r²SCAN+rVV10 run on orthorhombic PdScTe3 in #63 finished: volumetric mass density = 6.18 g/cm^3, ΔE vs. competing phases = 151 meV atom⁻¹, E_coh = 3.98 eV atom⁻¹, density of states at the Fermi level = 0.42 per eV per atom